First-principles data

We ran HSE06-D3(BJ)//r2SCAN+rVV10 with a ωB97M-V cluster correction on the reaction SiH2Cl2(g) → SiH2Cl* + Cl* (dissociative adsorption) at the two atoms of the upper terrace's last dimer (bare Si and bare Si) on otherwise hydrogen-terminated Si(001) 2x1 surface with rebonded SB-type steps (4.73 nm² surface cell) (remark: not checked against measurements) and found that its E_ads before reaction (negative = bound) is -0.41 eV and its reaction energy relative to the separated reactants is -2.42 eV. We ran HSE06-D3(BJ)//r2SCAN+rVV10 on the reaction O-Si(nPr)Cl2* + H → O-SiCl2* + C3H8 (ligand's removal by a hydrogen atom; following O-H* + Si(nPr)Cl3 → O-Si(nPr)Cl2* + HCl; the grafted Si is bonded to one O of the surface) on α-cristobalite SiO2(101) with 4.9 single silanols per nm² (1.63 nm² cell) (remark: not checked against measurements) and found that its E_ads before reaction (negative = bound) is 0.01 eV, its E(separated products) − E(separated reactants) is -0.34 eV, its energy of reaction from isolated reactants to adsorbed products, before any product desorbs is -0.61 eV and its desorption energy of the gaseous product is 0.27 eV.